DFT results

crystal & symmetry & system & functional & remark & result \\
\hline
TaWMo$_{2}$ & Immm, no. 71 & (010) slab, 9.0 Å thick film & DFT-HSE06 & - & work function 4.69 eV \\
RhTeBr & P3m1, no. 156 & - & HISS & - & theoretical band gap 1.67 eV \\
Nb2SSe3 & P-6m2 & neutral Se vacancy (site 1 of 3), 36-atom cell & r2SCAN+D3(BJ) & - & mean outward shift of the defect site's first shell of neighbours 0.256 Å; largest shift of a host atom 0.609 Å \\
ordered Ta$_{0.2}$Nb$_{0.8}$Ru & P4/m, no. 83 & - & DFT-r2SCAN & - & theoretical band gap 0.00 eV \\
ordered Si$_{0.5}$Sn$_{0.5}$ & Fmmm, no. 69 & (001) slab, 11.0 Å layer with hydrogen surface passivation & DFT-PBEsol & - & density of states within about 0.2 eV of the Fermi level 0.049 states/eV per atom; surface energy relative to the bulk and H2 molecules 0.736 J/m² \\
Hf5Te4 & I4/m & Sr substituting for Hf (13-fold site), 1 in 15 & vdW-DF-cx & - & density of states within about 0.4 eV of the Fermi level 0.637 states/eV per atom \\
SrCrNiP$_{2}$ & I$\bar{4}$m2, no. 119 & - & MACE-MPA-0 (machine-learned potential) & - & formation energy -0.79 eV/atom \\
FeCu$_{2}$Al$_{4}$ & I4/mmm, no. 139 & - & r2SCAN+rVV10 & - & theoretical band gap 0.00 eV \\
ordered BiAsSe$_{2}$Te$_{0.5}$S$_{0.5}$ & P2/m, no. 10 & - & HSE06+D3(BJ) & doubtful: it includes the strain energy of another functional's geometry & energy of mixing from BiAsSe2Te and BiAsSe2S in the R-3m structure 7.926 meV/atom \\
zinc indium sulfide & - & substitutional Hg impurity at the In site (4-fold site) in a sheet, on 1 of 8 sublattice sites & DFT-r2SCAN & doubtful: the moment doesn't fit the electron count, so bands are partly filled on this k-mesh & theoretical widest gap near the Fermi level 1.224 eV; theoretical gap between filled and empty levels 0.000 eV \\
ordered Hf$_{0.5}$Zr$_{1.5}$Pt$_{2}$GaBi & C2, no. 5 & - & DFT-PBEsol & - & formation energy -0.87 eV/atom \\
ordered Y$_{2}$Co$_{2}$In$_{0.5}$Ga$_{0.5}$ & C2, no. 5 & - & MACE-MPA-0 (machine-learned potential) & - & bulk modulus 80 GPa \\